CCSD(T)//PBE0-D3(BJ) run on gas-phase reaction AlI3 + H2S → AlI2(SH) + HI (remark: not checked against measurements) finished: reaction enthalpy at 298 K = 32.2 kJ/mol